| compound | space group | method | EFG Vzz (Fe) [×10²¹ V/m²] | asymmetry parameter of the electric field gradient at Fe | EFG Vzz (Cr) [×10²¹ V/m²] | asymmetry parameter of the electric field gradient at Cr | abs(CQ) for Cr [MHz] | position of the highest-frequency peak in the chromium NQR spectrum [MHz] |
|---|---|---|---|---|---|---|---|---|
| Fe2CrO5 | C2/c | r²SCAN+U | -3.32 | 0.98 | -7.77 | 0.88 | 28.2 | 15.8 |